Crystal; Symmetry; System; Functional; Remark; Result
Zr; P6_3/mmc, hexagonal; vacancy-mediated migration of vanadium, occupying the Zr lattice site, associated with a missing Zr atom; optB86b-vdW on r2SCAN geometries; the same calculation in r2SCAN missed its lab check on differences between solutes; "activation energy for diffusion including vacancy formation, thermal equilibrium vacancies 2.80 eV; Q at fixed vacancy concentration 0.63 eV"
W; Pm-3n, cubic; vacancy-mediated migration of Os, occupying the W lattice site, associated with a missing W atom; PBEsol on r2SCAN geometries; the same calculation in r2SCAN missed its lab check on differences between solutes; "activation energy for diffusion including vacancy formation, thermal equilibrium vacancies 7.03 eV; Q at fixed vacancy concentration 3.27 eV"
RuSi; Pm-3m, cubic; vacancy-mediated migration of Zn, Si-substitutional, in a pair with V_Si, rich limits at Δμi = 0 or zero vacancy formation energy, whichever is reached first, without other compounds; RPBE on r2SCAN geometries; "the same calculation in r2SCAN missed its lab check; may not be converged with the cell's size; diffusion in real samples may be far faster"; "Q with thermal equilibrium vacancies (Ru-rich limit) 1.95 eV; Q with thermal equilibrium vacancies (Si-rich limit) 2.42 eV"
AlRh; Pm-3m, cubic; vacancy-mediated migration of Y, Al-substitutional, in a pair with V_Al, rich limits at Δμi = 0 or zero vacancy formation energy, whichever is reached first, without other compounds; r2SCAN; "this method missed its lab check; an upper bound; diffusion in real samples may be far faster"; "Q with thermal equilibrium vacancies (Rh-rich limit) 1.92 eV; Q with thermal equilibrium vacancies (Al-rich limit) 3.70 eV"
TaN; P-6m2, hexagonal; vacancy-mediated migration of Pd, N-substitutional, in a pair with V_N, rich limits at Δμi = 0 or zero vacancy formation energy, whichever is reached first, without other compounds; RPBE on r2SCAN geometries; "the same calculation in r2SCAN missed its lab check; diffusion in real samples may be far faster"; "Q with thermal equilibrium vacancies (Ta-rich limit) 4.96 eV; Q with thermal equilibrium vacancies (N-rich limit) 6.85 eV"
NbC; Fm-3m; Sc migration by the vacancy mechanism, on Nb's site, paired with a vacancy of Nb, rich limits set by the pure elements or spontaneous vacancies, ignoring other compounds; optB86b-vdW on r2SCAN geometries; "the same calculation in r2SCAN missed its lab check; diffusion in real samples may be far faster"; "Q with thermal equilibrium vacancies (Nb-rich limit) 8.81 eV; Q with thermal equilibrium vacancies (C-rich limit) 8.68 eV"
AlRu; Pm-3m, cubic; vacancy-mediated migration of Os, Ru-substitutional, in a pair with V_Ru, rich limits at Δμi = 0 or zero vacancy formation energy, whichever is reached first, without other compounds; optB86b-vdW on r2SCAN geometries; "the same calculation in r2SCAN missed its lab check; diffusion in real samples may be far faster"; "Q with thermal equilibrium vacancies (Ru-rich limit) 4.16 eV; Q with thermal equilibrium vacancies (Al-rich limit) 2.91 eV"
TiRu; Pm-3m, cubic; vacancy-mediated migration of Ta, Ta on an Ru site next to an Ru vacancy, the lowest-energy complex having Ta shifted to Ti's site, μ limits set by elemental references or spontaneous vacancies, other phases excluded; PBEsol on r2SCAN geometries; "the same calculation in r2SCAN missed its lab check; an upper bound; diffusion in real samples may be far faster"; "Q with thermal equilibrium vacancies (Ru-rich limit) 6.88 eV; Q with thermal equilibrium vacancies (Ti-rich limit) 5.37 eV"